When neutral phosphorus on the copper site (P$_{Cu}$) in Cu$_2$YbLiP$_2$ (space group #164) (24-site supercell) is calculated with r2SCAN (remark: doubtful), the density of states within about 0.4 eV of the Fermi level is 1.489 states/eV per atom. When BaInBi4 (space group F-43m) is calculated with PBEsol (remark: doubtful), the density of states within about 0.4 eV of the Fermi level is 0.552 states/eV per atom. When neutral nickel on the palladium site (Ni$_{Pd}$) in SnNiPdTi (space group #216) (32-site supercell) is calculated with MS-PBEl, the density of states within about 0.4 eV of the Fermi level is 0.601 states/eV per atom. When Pd$_2$NiPtLa$_4$ (space group #25) is calculated with r2SCAN, the density of states within about 0.4 eV of the Fermi level is 0.741 states/eV per atom, the shear modulus (Hill average) is 18.39 GPa, the Young's modulus (Hill average) is 50.84 GPa, the energy of mixing from La4PtPd3 and La4PtNi3 in the Pmm2 structure is 6.900 meV/atom, the Poisson's ratio (Hill average) is 0.382 and the longitudinal speed of sound in a polycrystal is 3.360 km/s. We ran optB88-vdW on Mo$_2$NbSi$_6$ (space group #21) and found that its density of states within about 0.4 eV of the Fermi level is 0.265 states/eV per atom. When the neutral tin vacancy (V$_{Sn}$) in SnSrS$_2$F (space group #129) (40-site supercell) is calculated with HSE06, the density of states within about 0.4 eV of the Fermi level is 0.249 states/eV per atom. When Ru$_2$CsP$_2$ (space group #139) is calculated with HSE06, the density of states within about 0.4 eV of the Fermi level is 0.315 states/eV per atom, the shear modulus (Hill average) is 35.76 GPa, the Young's modulus (Hill average) is 89.12 GPa, the elastic constant C11 is 153.9 GPa, the elastic constant C12 is 80.37 GPa and the elastic constant C13 is 22.40 GPa. We ran TPSS on rock-salt scandium monosulfide (space group #225) and found that its density of states within about 0.4 eV of the Fermi level is 0.518 states/eV per atom. When a neutral H interstitial in Ca2Ir2GaSi (space group P4mm) (24-atom cell) is calculated with r²SCAN+D3(BJ), the density of states within about 0.4 eV of the Fermi level is 0.324 states/eV per atom. When Sc$_{10}$SbAs$_7$Se$_2$ (space group #6) is calculated with BEEF-vdW, the density of states within about 0.4 eV of the Fermi level is 0.291 states/eV per atom. We ran r²SCAN+D3(BJ) on Mo$_{13}$Nb$_3$ (space group #221) and found that its density of states within about 0.4 eV of the Fermi level is 0.468 states/eV per atom. When a neutral H interstitial in ZrPtSe2Te2 (space group P-3m1) (24-atom cell) is calculated with HSE06+D3(BJ), the density of states within about 0.4 eV of the Fermi level is 0.170 states/eV per atom.